Formula  Symmetry  System  Functional  Conduction band minimum below the vacuum level [eV]
AlB2PAs2  Imm2  (100) surface, 7.0 Å film  LDA  4.94
(101)-oriented Ba₃Ni₂O₆ surface  I4/mmm  film thickness 7.6 Å  r2SCAN  4.23